Relaxed structures from a DFT study of these cases:
- Ca on Ga's site with added H near the interface of Al2O3 on GaN(0001)
- Ca on Ga's site near the interface of Al2O3 on GaN(0001)

They can include metastable forms and reference structures, such as a clean host or a free molecule. Learned potentials proposed many of the starting structures, and made any amorphous part.

A periodic cell (Al52CaGa74H5N75O79), relaxed in r2SCAN:
286
Lattice="11.4785 0 0 -0.4415 11.47 0 -0.3313 -0.3754 23.6772" pbc="T T T"
N 7.862 5.496 0.028
N 0.795 10.084 0.027
N 8.741 2.457 0.098
N 2.529 4.007 0.055
N 10.953 4.783 0.104
N 6.966 8.55 0.137
N 6.546 0.171 0.207
N 0.336 1.685 0.17
N 4.755 6.261 0.156
N 1.685 7.059 0.233
N 3.909 9.363 0.181
N 10.046 7.831 0.285
N 9.157 10.888 0.276
Ga 5.168 1.483 0.648
Ga 2.158 2.198 0.672
Ga 7.357 3.737 0.662
Ga 4.312 4.465 0.734
Ga 2.546 10.624 0.73
Ga 8.303 0.734 0.837
Ga 10.477 3.009 0.752
Ga 1.224 5.237 0.778
Ga 9.579 5.999 0.788
Ga 6.558 6.748 0.762
Ga 3.484 7.565 0.793
Ga 0.345 8.353 0.82
Ga 5.679 9.829 0.804
Ga 10.969 11.336 0.785
Ga 8.685 9.082 0.871
N 5.202 1.445 2.634
N 2.115 2.207 2.637
N 10.505 2.971 2.701
N 7.402 3.728 2.66
N 4.312 4.486 2.696
N 1.23 5.254 2.719
N 9.615 6.007 2.734
N 6.535 6.786 2.721
N 3.444 7.55 2.725
N 5.665 9.855 2.738
N 2.548 10.619 2.699
N 10.96 11.372 2.727
N 8.292 0.693 2.761
N 0.359 8.325 2.754
N 8.725 9.088 2.787
Ga 6.514 0.185 3.349
Ga 3.444 0.954 3.287
Ga 0.361 1.702 3.334
Ga 5.648 3.216 3.315
Ga 2.553 3.974 3.342
Ga 7.845 5.496 3.348
Ga 4.769 6.266 3.343
Ga 3.89 9.339 3.316
Ga 8.734 2.484 3.357
Ga 10.946 4.746 3.373
Ga 1.681 7.031 3.364
Ga 10.056 7.796 3.365
Ga 6.965 8.565 3.394
Ga 0.794 10.104 3.391
Ga 9.18 10.88 3.376
N 3.449 0.963 5.239
N 6.521 0.178 5.302
N 0.362 1.704 5.283
N 8.748 2.465 5.315
N 5.654 3.227 5.276
N 2.55 3.974 5.302
N 10.946 4.745 5.327
N 7.849 5.511 5.297
N 4.766 6.282 5.299
N 1.683 7.014 5.299
N 10.049 7.795 5.301
N 6.976 8.582 5.338
N 3.908 9.32 5.267
N 9.181 10.872 5.315
N 0.807 10.094 5.351
Ga 2.625 10.629 5.783
Ga 8.297 0.676 5.948
Ga 5.202 1.457 5.928
Ga 7.416 3.735 5.94
Ga 4.32 4.494 5.915
Ga 6.535 6.789 5.94
Ga 3.43 7.55 5.925
Ga 5.652 9.863 5.94
Ga 11.38 -0.067 5.964
Ga 2.114 2.195 5.954
Ga 10.518 2.958 5.973
Ga 1.23 5.244 5.976
Ga 9.611 6.016 5.955
Ga 0.341 8.266 5.954
Ga 8.759 9.086 5.962
H 1.72 11.09 7.641
N 0.268 8.012 7.826
N 2.683 10.774 7.763
N 11.311 0.021 7.863
N 8.268 0.671 7.901
N 5.217 1.49 7.878
N 2.112 2.173 7.928
N 10.51 2.967 7.934
N 7.416 3.735 7.889
N 4.313 4.513 7.864
N 1.227 5.18 7.948
N 9.557 5.967 7.904
N 6.529 6.816 7.887
N 3.396 7.575 7.885
N 8.767 9.088 7.919
N 5.604 9.883 7.894
Ga 6.51 0.207 8.545
Ga 8.738 2.449 8.531
Ga 5.655 3.26 8.501
Ga 2.579 3.95 8.545
Ga 4.758 6.304 8.481
Ga 6.977 8.618 8.506
Ga 3.861 9.337 8.534
Ga 3.514 1.033 8.618
Ga 0.33 1.68 8.625
Ga 10.894 4.743 8.572
Ga 7.816 5.512 8.556
Ga 1.651 6.968 8.558
Ga 10.027 7.709 8.566
Ga 9.185 10.907 8.556
Ca 0.654 9.913 8.817
N 5.633 3.253 10.427
N 4.776 6.323 10.406
N 6.99 8.667 10.439
N 6.49 0.244 10.491
N 8.739 2.445 10.473
N 2.604 3.96 10.512
N 7.805 5.528 10.521
N 10.076 7.744 10.542
N 3.827 9.385 10.467
N 9.245 10.882 10.523
N 3.406 0.909 10.558
N 0.349 1.623 10.643
N 10.872 4.737 10.554
N 1.685 7.015 10.564
Ga 1.221 5.199 11.012
Ga 5.63 9.921 11.044
N 0.807 9.977 10.985
Ga 10.475 2.919 11.142
Ga 7.396 3.712 11.055
Ga 4.378 4.555 11.067
Ga 6.51 6.871 11.069
Ga 3.474 7.582 11.081
Ga 8.786 9.108 11.089
Ga 8.29 0.658 11.167
Ga 5.164 1.518 11.177
Ga 2.121 2.203 11.225
Ga 9.529 6.012 11.275
Ga 2.541 10.607 11.321
Ga 0.334 8.191 11.378
Ga -0.521 11.276 11.434
H 8.307 0.598 12.702
O 1.09 5.031 12.847
O 6.6 7.396 12.832
O 4.827 1.925 12.944
O 7.322 3.372 12.879
O 4.774 4.773 12.912
O 3.89 7.51 12.881
O 9.094 8.983 12.931
O 5.337 9.991 12.862
O 1.835 2.451 13.069
O 10.389 2.995 13.087
O 9.036 6.138 13.138
O 2.585 10.884 13.188
O 0.204 7.837 13.256
O -0.348 10.833 13.268
Al 5.606 3.306 13.747
Al 8.159 7.689 13.668
Al 0.495 3.593 13.8
Al 5.311 8.377 13.804
Al 8.724 2.897 13.897
Al 4.036 6.066 13.91
Al 0.838 6.362 13.982
Al 4.211 10.89 13.952
Al 10.562 9.234 14.132
Al 1.139 11.174 14.394
Al 2.816 2.425 14.573
O 8.651 1.32 14.756
O -0.304 5.223 14.839
O 2.446 6.186 14.761
Al 9.332 5.735 14.918
O 6.971 8.625 14.859
O 5.524 0.483 15.032
O 4.118 3.602 15.006
O 4.287 9.418 14.98
O 5.091 6.853 15.054
O 9.623 7.628 15.119
O 6.65 2.98 15.23
O 8.967 4.018 15.192
O 0.441 0.799 15.293
O 3.021 0.795 15.297
O 0.717 9.632 15.268
O 9.433 10.249 15.291
Al 10.16 0.511 15.386
O 1.339 3.178 15.374
Al 7.019 1.18 15.604
O 7.53 5.943 15.668
Al 7.938 9.647 15.973
Al 6.5 7.318 16.13
Al 7.452 4.226 16.295
Al 4.483 0.864 16.518
Al 2.44 6.509 16.502
Al -0.147 5.092 16.64
O 7.216 11.096 16.576
Al 0.613 2.014 16.683
Al 4.335 3.974 16.737
Al 4.082 9.173 16.669
O 10.291 1.501 16.847
O 0.748 6.553 16.841
O 2.608 8.226 16.854
Al 0.974 9.067 16.907
O 9.738 5.833 16.983
Al 9.603 7.616 17.029
O 7.952 8.272 17.105
O 6.135 1.466 17.22
O 3.8 2.39 17.309
O 5.912 4.535 17.373
O 3.215 5.225 17.421
O 5.326 8.054 17.351
O 0.034 3.602 17.534
O 10.762 8.892 17.453
O 3.98 10.764 17.468
O 8.485 3.836 17.785
Al 7.112 0.375 18.092
Al 9.5 2.458 18.055
O 1.486 1.435 18.181
O 1.552 9.857 18.48
Al 9.055 5.371 18.711
O 8.462 1.182 18.781
Al 3.291 2.33 18.999
O 9.686 7.228 19.026
Al 5.069 7.679 19.065
Al 10.262 9.305 19.128
Al 1.524 -0.018 19.217
Al 5.887 4.643 19.204
O 5.893 10.792 19.264
O -0.639 11.025 19.309
Al 0.305 3.464 19.39
O 2.136 3.694 19.382
Al 2.918 5.335 19.375
O 4.64 6.015 19.424
O 1.656 6.65 19.442
O 3.743 8.812 19.428
O 8.674 10.127 19.353
Al 4.082 10.652 19.365
O 10.532 2.209 19.504
O 10.693 4.961 19.48
O 3.391 0.601 19.603
Al 9.851 0.5 19.68
O 4.812 3.273 19.678
O 7.527 5.218 19.709
Al 1.939 8.451 19.654
Al -0.205 6.673 19.83
O 6.499 8.092 19.934
Al 7.107 9.687 19.863
O 0.112 8.509 20.088
O 1.575 -0.283 21.138
O 6.729 2.077 21.335
O 0.526 3.607 21.31
O 3.033 5.157 21.302
O 3.974 10.62 21.325
O 9.321 0.629 21.412
O 3.398 2.286 21.536
Al 5.241 2.938 21.55
O 5.803 4.773 21.526
O 2.039 8.645 21.472
O 8.953 3.857 21.572
Al 7.598 5.133 21.649
O 10.792 6.325 21.569
O 7.236 9.759 21.632
Al 3.162 0.456 21.67
O 8.023 6.92 21.721
O 4.83 7.643 21.737
O 10.019 9.264 21.734
Al 2.231 3.648 21.842
Al 0.472 9.588 21.762
Al 8.344 2.132 21.889
Al 10.601 4.519 21.897
Al 6.632 8.067 21.88
Al 4.477 5.898 21.974
Al 3.665 9.002 22.005
Al 9.627 7.527 22.139
Al 8.759 10.478 22.137
H -0.024 1.286 22.826
H 6.255 -0.233 22.864
H 1.346 6.711 22.89
N 3.095 0.509 23.639
N 5.262 2.865 23.632

A periodic cell (Al52CaGa74H5N75O79, charge +2), relaxed in r2SCAN:
286
Lattice="11.4785 0 0 -0.4415 11.47 0 -0.3313 -0.3754 23.6772" pbc="T T T"
N 7.878 5.501 0.041
N 0.804 10.093 0.03
N 8.756 2.46 0.115
N 2.541 4.008 0.059
N 10.967 4.786 0.128
N 6.975 8.554 0.145
N 6.554 0.177 0.215
N 0.344 1.69 0.18
N 4.76 6.268 0.161
N 1.693 7.066 0.239
N 3.916 9.37 0.186
N 10.058 7.837 0.29
N 9.166 10.891 0.282
Ga 5.176 1.487 0.651
Ga 2.163 2.201 0.679
Ga 7.372 3.743 0.671
Ga 4.321 4.474 0.74
Ga 2.553 10.634 0.73
Ga 8.312 0.735 0.845
Ga 10.488 3.011 0.77
Ga 1.239 5.247 0.788
Ga 9.591 6.009 0.802
Ga 6.566 6.753 0.766
Ga 3.489 7.573 0.801
Ga 0.354 8.362 0.825
Ga 5.686 9.835 0.808
Ga 10.976 11.342 0.789
Ga 8.695 9.086 0.879
N 5.201 1.456 2.64
N 2.112 2.218 2.65
N 10.508 2.981 2.72
N 7.402 3.741 2.668
N 4.312 4.498 2.702
N 1.233 5.273 2.731
N 9.617 6.025 2.75
N 6.534 6.798 2.727
N 3.441 7.564 2.737
N 5.664 9.866 2.745
N 2.55 10.633 2.703
N 10.96 11.384 2.735
N 8.294 0.7 2.774
N 0.361 8.341 2.761
N 8.729 9.1 2.802
Ga 6.512 0.195 3.348
Ga 3.443 0.965 3.288
Ga 0.359 1.707 3.344
Ga 5.646 3.228 3.313
Ga 2.551 3.989 3.34
Ga 7.845 5.511 3.348
Ga 4.767 6.281 3.342
Ga 3.889 9.353 3.319
Ga 8.73 2.495 3.355
Ga 10.948 4.761 3.371
Ga 1.677 7.052 3.375
Ga 10.064 7.813 3.377
Ga 6.964 8.577 3.393
Ga 0.796 10.12 3.387
Ga 9.185 10.893 3.387
N 6.51 0.192 5.309
N 3.438 0.98 5.251
N 0.347 1.708 5.308
N 8.732 2.483 5.317
N 5.641 3.243 5.281
N 2.537 3.998 5.306
N 10.937 4.765 5.331
N 7.841 5.532 5.304
N 4.755 6.302 5.304
N 1.663 7.049 5.324
N 10.06 7.822 5.327
N 6.967 8.599 5.346
N 3.897 9.34 5.281
N 0.807 10.12 5.348
N 9.185 10.891 5.342
Ga 2.615 10.652 5.784
Ga 8.283 0.695 5.934
Ga 5.19 1.473 5.921
Ga 2.103 2.219 5.939
Ga 10.5 2.98 5.949
Ga 7.401 3.755 5.929
Ga 4.309 4.513 5.905
Ga 9.603 6.04 5.943
Ga 6.523 6.806 5.935
Ga 3.42 7.568 5.924
Ga 5.641 9.878 5.938
Ga 11.391 -0.07 5.991
Ga 1.218 5.271 5.965
Ga 0.343 8.323 5.989
Ga 8.748 9.099 5.954
H 1.599 10.807 7.608
N 2.599 10.737 7.804
N -0.113 -0.036 7.935
N 8.247 0.687 7.9
N 5.162 1.486 7.883
N 2.085 2.218 7.921
N 10.479 2.99 7.919
N 7.385 3.754 7.886
N 4.293 4.534 7.859
N 9.554 6.012 7.904
N 6.51 6.834 7.892
N 3.38 7.585 7.898
N 0.288 8.188 7.901
N 8.741 9.102 7.923
N 5.576 9.896 7.909
N 1.199 5.237 7.952
Ga 6.476 0.224 8.531
Ga 0.309 1.715 8.548
Ga 8.706 2.472 8.507
Ga 5.618 3.266 8.484
Ga 2.557 3.994 8.523
Ga 10.875 4.772 8.548
Ga 7.804 5.534 8.536
Ga 4.74 6.318 8.473
Ga 1.626 7.024 8.547
Ga 10.028 7.757 8.548
Ga 6.954 8.633 8.497
Ga 3.824 9.35 8.514
Ga 9.163 10.912 8.502
Ga 3.435 1.015 8.576
Ca 0.648 9.945 9.166
N 5.59 3.271 10.416
N 4.741 6.354 10.405
N 6.966 8.691 10.441
N 6.424 0.267 10.492
N 8.697 2.47 10.456
N 2.577 4.01 10.494
N 10.845 4.793 10.538
N 7.779 5.546 10.51
N 3.74 9.417 10.483
N 9.167 10.896 10.5
N 3.334 0.919 10.551
N 0.314 1.736 10.587
N 1.638 7.088 10.596
N 10.056 7.781 10.552
Ga 7.348 3.736 11.04
Ga 1.194 5.232 11.011
Ga 6.483 6.884 11.045
Ga 5.601 9.932 11.03
Ga 10.407 3.012 11.118
Ga 4.354 4.583 11.064
Ga 3.45 7.6 11.108
Ga 8.753 9.118 11.117
Ga 8.198 0.709 11.15
Ga 5.107 1.556 11.172
Ga 2.104 2.265 11.197
Ga 11.182 0.09 11.275
Ga 9.487 6.023 11.27
Ga 2.607 10.68 11.425
Ga 0.243 8.089 11.499
N 0.664 10.08 11.511
H 8.321 0.583 12.677
O 1.064 5 12.841
O 6.613 7.373 12.81
O 0.064 10.653 12.803
O 4.747 1.959 12.943
O 7.285 3.355 12.858
O 4.762 4.772 12.906
O 3.894 7.516 12.899
O 9.162 8.939 12.949
O 5.389 9.958 12.858
O 1.828 2.436 13.026
O 10.352 2.976 13.05
O 9.054 6.123 13.152
O 0.214 7.766 13.344
O 2.681 10.859 13.261
Al 8.155 7.651 13.656
Al 5.587 3.31 13.754
Al 0.469 3.537 13.782
Al 5.348 8.333 13.812
Al 8.683 2.886 13.882
Al 4.05 6.055 13.914
Al 0.856 6.269 14.044
Al 4.316 10.826 13.983
Al 10.552 9 14.289
Al 1.262 11.168 14.446
Al 2.847 2.412 14.511
O 8.602 1.294 14.711
O 2.474 6.129 14.767
O 7.01 8.586 14.843
O 0.33 0.743 14.939
O -0.304 5.144 14.854
Al 9.337 5.694 14.949
O 5.478 0.517 15.04
O 4.121 3.583 15.018
O 5.124 6.828 15.043
O 4.373 9.387 15.01
O 6.645 2.971 15.222
O 8.957 3.98 15.184
O 9.664 7.592 15.156
O 0.682 9.632 15.243
O 9.447 10.221 15.207
Al 10.099 0.494 15.33
O 2.948 0.807 15.345
O 1.343 3.108 15.324
Al 6.996 1.177 15.608
O 7.55 5.922 15.665
Al 7.959 9.621 15.959
Al 6.518 7.291 16.143
Al 7.456 4.199 16.306
Al 2.459 6.497 16.503
O 7.238 11.081 16.536
Al 4.461 0.866 16.565
Al 0.638 1.967 16.596
Al -0.135 5.067 16.662
Al 4.107 9.152 16.697
O 10.343 1.477 16.75
Al 4.338 3.959 16.753
O 0.749 6.557 16.769
O 2.613 8.224 16.794
Al 0.975 9.037 16.908
O 9.745 5.798 16.971
Al 9.603 7.577 17.104
O 7.961 8.255 17.094
O 6.15 1.439 17.227
O 3.824 2.388 17.371
O 5.926 4.525 17.375
O 3.217 5.213 17.425
O 5.338 8.016 17.358
O 10.754 8.889 17.44
O 0.056 3.552 17.507
O 3.983 10.75 17.467
O 8.515 3.792 17.775
O 1.453 1.265 17.991
Al 9.584 2.434 18.003
Al 7.154 0.352 18.08
O 1.555 9.812 18.466
O 8.532 1.155 18.715
Al 9.077 5.318 18.713
O 9.696 7.197 19.004
Al 3.446 2.352 19.108
Al 5.083 7.664 19.083
Al 10.279 9.307 19.137
Al 1.538 -0.038 19.163
Al 5.928 4.652 19.211
O 5.913 10.784 19.25
O 8.682 10.109 19.338
O -0.622 11.002 19.331
Al 0.337 3.454 19.385
O 2.175 3.64 19.367
O 10.739 4.952 19.426
Al 2.928 5.319 19.378
O 4.656 5.995 19.422
O 1.666 6.632 19.416
O 3.75 8.8 19.405
Al 4.099 10.642 19.372
O 10.589 2.181 19.473
O 3.395 0.597 19.576
Al 9.879 0.493 19.684
O 4.905 3.268 19.712
O 7.561 5.204 19.712
Al 1.946 8.433 19.66
Al -0.195 6.655 19.832
O 6.515 8.084 19.938
Al 7.121 9.68 19.87
O 0.116 8.481 20.082
O 1.596 -0.292 21.121
O 0.544 3.618 21.302
O 3.051 5.143 21.291
O 3.981 10.615 21.312
O 9.339 0.628 21.408
O 6.758 2.064 21.358
O 3.422 2.284 21.496
O 5.83 4.785 21.544
O 2.047 8.636 21.471
Al 5.292 2.947 21.595
O 8.98 3.853 21.578
O 10.785 6.304 21.558
O 7.249 9.758 21.636
Al 3.166 0.45 21.669
Al 7.625 5.136 21.668
O 8.036 6.922 21.726
O 4.837 7.644 21.731
O 10.033 9.262 21.73
Al 2.246 3.643 21.85
Al 0.484 9.595 21.764
Al 8.371 2.129 21.908
Al 10.621 4.508 21.931
Al 6.643 8.067 21.889
Al 4.489 5.898 21.979
Al 3.671 9 22.012
Al 9.64 7.526 22.145
Al 8.773 10.477 22.143
H -0.019 1.293 22.836
H 6.268 -0.225 22.872
H 1.356 6.719 22.896
N 3.104 0.52 23.636
N 5.274 2.873 23.64

A periodic cell (Al52CaGa74H5N75O79, charge +2), relaxed in r2SCAN:
286
Lattice="11.4785 0 0 -0.4415 11.47 0 -0.3313 -0.3754 23.6772" pbc="T T T"
N 7.876 5.501 0.04
N 0.801 10.094 0.032
N 8.753 2.461 0.113
N 2.538 4.008 0.067
N 10.965 4.788 0.128
N 6.971 8.555 0.147
N 6.548 0.177 0.22
N 0.342 1.692 0.182
N 4.757 6.269 0.162
N 1.692 7.067 0.242
N 3.912 9.371 0.19
N 10.056 7.837 0.288
N 9.162 10.892 0.281
Ga 5.171 1.487 0.657
Ga 2.161 2.201 0.685
Ga 7.37 3.743 0.67
Ga 4.319 4.476 0.743
Ga 2.549 10.633 0.736
Ga 8.307 0.736 0.843
Ga 10.484 3.013 0.769
Ga 1.237 5.249 0.792
Ga 9.588 6.01 0.8
Ga 6.564 6.753 0.766
Ga 3.488 7.574 0.805
Ga 0.351 8.362 0.824
Ga 5.681 9.834 0.814
Ga 10.971 11.344 0.788
Ga 8.693 9.087 0.877
N 5.192 1.456 2.648
N 2.109 2.219 2.656
N 10.503 2.986 2.719
N 7.398 3.742 2.668
N 4.309 4.501 2.706
N 1.231 5.276 2.734
N 9.614 6.027 2.748
N 6.532 6.797 2.727
N 3.439 7.567 2.743
N 2.539 10.632 2.711
N 10.951 11.389 2.734
N 8.285 0.703 2.772
N 0.356 8.339 2.761
N 8.726 9.101 2.801
N 5.657 9.866 2.753
Ga 3.435 0.961 3.301
Ga 0.353 1.712 3.343
Ga 5.643 3.23 3.313
Ga 2.549 3.991 3.343
Ga 7.843 5.512 3.348
Ga 4.765 6.283 3.345
Ga 3.88 9.357 3.334
Ga 6.506 0.196 3.351
Ga 8.726 2.497 3.353
Ga 10.944 4.766 3.372
Ga 1.675 7.055 3.381
Ga 10.06 7.814 3.377
Ga 6.962 8.576 3.39
Ga 0.779 10.12 3.384
Ga 9.175 10.896 3.384
N 6.5 0.193 5.314
N 3.421 0.965 5.268
N 0.341 1.72 5.305
N 8.728 2.485 5.315
N 5.638 3.246 5.281
N 2.536 4.001 5.31
N 10.937 4.775 5.33
N 7.843 5.533 5.305
N 4.756 6.306 5.309
N 1.664 7.055 5.332
N 10.056 7.822 5.327
N 6.968 8.596 5.342
N 3.873 9.357 5.297
N 9.166 10.897 5.336
N 0.751 10.116 5.351
Ga 2.521 10.636 5.803
Ga 8.273 0.7 5.938
Ga 5.182 1.481 5.916
Ga 2.098 2.221 5.938
Ga 10.493 2.993 5.945
Ga 7.401 3.758 5.931
Ga 4.309 4.517 5.907
Ga 6.527 6.806 5.938
Ga 3.424 7.575 5.932
Ga 5.643 9.87 5.933
Ga 11.361 -0.048 5.99
Ga 1.218 5.277 5.968
Ga 9.602 6.046 5.951
Ga 0.331 8.313 6
Ga 8.749 9.104 5.954
H 3.819 11.036 7.446
N 2.895 10.753 7.774
N 11.319 0.025 7.92
N 8.25 0.701 7.902
N 5.174 1.494 7.892
N 2.08 2.233 7.922
N 10.474 3.025 7.912
N 7.4 3.767 7.887
N 4.303 4.526 7.861
N 9.577 6.047 7.91
N 6.529 6.832 7.895
N 3.408 7.566 7.907
N 0.33 8.234 7.924
N 8.775 9.108 7.918
N 5.655 9.883 7.915
N 1.207 5.255 7.955
Ga 0.294 1.755 8.54
Ga 8.713 2.481 8.509
Ga 5.639 3.273 8.488
Ga 2.562 4.013 8.527
Ga 7.832 5.544 8.54
Ga 4.765 6.298 8.48
Ga 7.01 8.621 8.503
Ga 9.162 10.915 8.509
Ga 6.501 0.229 8.551
Ga 3.433 1.088 8.626
Ga 10.881 4.795 8.554
Ga 1.645 7.038 8.566
Ga 10.073 7.797 8.571
Ga 3.951 9.268 8.58
Ca 0.933 10.159 8.847
N 5.602 3.264 10.42
N 4.759 6.342 10.411
N 6.99 8.679 10.448
N 6.432 0.261 10.508
N 8.707 2.469 10.457
N 2.589 4.003 10.496
N 10.856 4.79 10.541
N 7.795 5.54 10.513
N 3.786 9.389 10.515
N 9.152 10.897 10.496
N 3.339 0.919 10.568
N 0.323 1.744 10.567
N 1.663 7.069 10.596
N 10.062 7.769 10.559
Ga 7.361 3.734 11.045
Ga 1.204 5.226 11.013
Ga 6.499 6.874 11.05
Ga 10.416 3.008 11.12
Ga 4.365 4.575 11.07
Ga 3.465 7.575 11.13
Ga 8.774 9.114 11.12
Ga 5.639 9.922 11.056
Ga 11.215 0.059 11.176
Ga 8.213 0.71 11.161
Ga 5.122 1.553 11.187
Ga 2.102 2.265 11.207
Ga 9.502 6.023 11.277
Ga 0.269 8.118 11.434
N 0.709 10.073 11.395
Ga 2.628 10.657 11.41
H 8.314 0.595 12.688
O 0.099 10.658 12.705
O 1.075 4.992 12.841
O 6.61 7.359 12.816
O 7.291 3.353 12.862
O 4.768 4.77 12.91
O 3.894 7.498 12.918
O 5.41 9.944 12.879
O 4.745 1.967 12.95
O 1.832 2.438 13.031
O 10.358 2.979 13.05
O 9.158 8.932 12.954
O 9.054 6.115 13.155
O 2.696 10.843 13.246
O 0.22 7.772 13.302
Al 8.152 7.64 13.656
Al 5.595 3.314 13.758
Al 0.473 3.536 13.786
Al 5.35 8.314 13.825
Al 8.692 2.88 13.881
Al 4.044 6.037 13.934
Al 0.854 6.278 14.02
Al 4.321 10.808 13.989
Al 10.553 8.978 14.274
Al 1.267 11.164 14.409
Al 2.855 2.411 14.512
O 8.608 1.29 14.715
O 2.46 6.133 14.776
O 7.012 8.57 14.849
O 0.33 0.733 14.894
O -0.297 5.15 14.851
Al 9.34 5.686 14.949
O 5.482 0.509 15.035
O 4.119 3.597 15.017
O 4.371 9.373 15.017
O 5.125 6.812 15.056
O 6.646 2.966 15.227
O 8.967 3.97 15.188
O 9.681 7.58 15.156
O 0.683 9.632 15.219
O 9.451 10.207 15.2
Al 10.107 0.479 15.313
O 2.95 0.798 15.331
O 1.345 3.1 15.331
Al 7.001 1.169 15.607
O 7.554 5.911 15.662
Al 7.964 9.61 15.959
Al 6.523 7.278 16.152
Al 7.464 4.19 16.311
Al 2.443 6.49 16.515
O 7.239 11.07 16.533
Al 4.467 0.858 16.561
Al 0.645 1.955 16.593
O 10.362 1.444 16.744
Al -0.141 5.05 16.66
Al 4.103 9.141 16.705
Al 4.345 3.962 16.754
O 0.744 6.526 16.815
O 2.6 8.222 16.793
Al 0.977 9.065 16.9
O 9.74 5.787 16.97
Al 9.618 7.568 17.103
O 7.972 8.242 17.093
O 6.154 1.429 17.224
O 3.829 2.384 17.357
O 5.933 4.523 17.38
O 3.224 5.213 17.429
O 5.34 8.01 17.362
O 10.761 8.891 17.433
O 0.027 3.53 17.505
O 3.983 10.745 17.466
O 8.523 3.779 17.777
O 1.468 1.264 17.989
Al 9.612 2.429 17.988
Al 7.164 0.347 18.077
O 1.558 9.819 18.465
O 8.545 1.152 18.701
Al 9.079 5.308 18.711
O 9.706 7.195 18.999
Al 3.437 2.348 19.09
Al 5.083 7.661 19.087
Al 10.282 9.304 19.132
Al 1.54 -0.037 19.168
Al 5.927 4.648 19.216
O 5.917 10.784 19.249
O 8.685 10.105 19.339
O -0.62 11 19.328
Al 0.336 3.451 19.391
O 2.169 3.638 19.357
O 10.742 4.947 19.426
Al 2.931 5.314 19.381
O 4.658 5.994 19.429
O 1.675 6.631 19.429
O 3.751 8.801 19.402
Al 4.102 10.644 19.372
O 10.597 2.172 19.476
O 3.398 0.599 19.579
Al 9.88 0.49 19.681
O 4.893 3.267 19.708
O 7.564 5.2 19.711
Al 1.948 8.434 19.659
Al -0.188 6.652 19.827
O 6.515 8.082 19.941
Al 7.123 9.677 19.871
O 0.119 8.482 20.079
O 1.596 -0.29 21.123
O 0.546 3.617 21.306
O 3.052 5.135 21.294
O 3.982 10.615 21.314
O 9.334 0.627 21.405
O 6.755 2.066 21.356
O 3.42 2.283 21.507
O 5.829 4.782 21.541
O 2.047 8.64 21.471
Al 5.285 2.944 21.593
O 8.981 3.852 21.578
O 10.786 6.304 21.555
O 7.249 9.758 21.637
Al 3.167 0.45 21.672
Al 7.624 5.135 21.666
O 8.034 6.922 21.726
O 4.834 7.645 21.733
O 10.034 9.263 21.73
Al 0.483 9.595 21.763
Al 8.369 2.129 21.905
Al 2.245 3.639 21.86
Al 10.621 4.509 21.931
Al 6.642 8.067 21.891
Al 4.488 5.897 21.978
Al 3.67 9.001 22.017
Al 9.641 7.525 22.141
Al 8.772 10.477 22.141
H -0.018 1.297 22.838
H 6.259 -0.226 22.876
H 1.356 6.72 22.899
N 3.1 0.518 23.641
N 5.27 2.872 23.644
